Computed values

formula	space group	functional	compression modulus [GPa]
LiMgZr₄N₆	Pmmm, No. 47	r²SCAN	207
V₂CAs MAX phase	-	r²SCAN	216